Simulation summary

Formula; Case; Theory; Remark; Result
P on Si's site with added H near the interface of pseudomorphic Si0.5Ge0.5 on Si(001); located in Si, interface 1 at a distance of 3.4 Å; r²SCAN; "one site in one model; one charge is only metastable; the passivant doesn't stay bonded at the defect; the same calculation in HSE06 missed its lab check"; trap energy ET − EV for the +2/+1 transition, with respect to the Si0.5Ge0.5 valence band -0.29 eV
a Ge dangling bond (backed by two Si and one Ge) near the interface of SiO2 on relaxed Si0.5Ge0.5(001); 0.6 Å into the Si0.5Ge0.5 from interface 2; TASK; "one site in one model; one charge is only metastable; the same calculation in HSE06 failed its lab check on Si and SiC"; trap energy ET − EV for the +1/0 transition, with respect to the Si0.5Ge0.5 valence band -0.66 eV